We ran r2SCAN on HSE06 geometries on Cd_Sn in cassiterite (SnO2) (charge 0, spin 1, about D2h symmetry, nucleus: Cd with 6 O at 2.12 to 2.15 Å, part of the defect, 2.15 Å from the atom with the most spin) (remark: the isotropic part lacks core polarization) and found that its Fermi contact coupling constant of ¹¹¹Cd is 325 MHz and its ¹¹¹Cd dipolar hyperfine constant A_dip (A∥ = A_iso + 2A_dip) is 6.52 MHz.

We ran r2SCAN on HSE06 geometries on a nearest-neighbor Cd_Ga–Mg_Ga pair in GaN (charge 0, spin 1, about Cs symmetry, nucleus: Cd with 4 N at 2.12 to 2.21 Å, part of the defect, 2.21 Å from the atom with the most spin) (remark: the isotropic part lacks core polarization) and found that its Fermi contact coupling constant of ¹¹¹Cd is 293 MHz and its ¹¹¹Cd dipolar hyperfine constant A_dip (A∥ = A_iso + 2A_dip) is 15.5 MHz.

When a nearest-neighbor Cd_Ga–V_P pair in GaP (charge +1, spin 1/2, about Cs symmetry, nucleus: Cd with 3 P at 2.49 Å, part of the defect, 3.96 Å from the atom with the most spin) is calculated with DD-PBE0 on HSE06 geometries (remark: this charge is never the stable one; the isotropic part lacks core polarization), the Fermi contact coupling constant of ¹¹¹Cd is -76.3 MHz and the ¹¹¹Cd dipolar hyperfine constant A_dip (A∥ = A_iso + 2A_dip) is -27.2 MHz.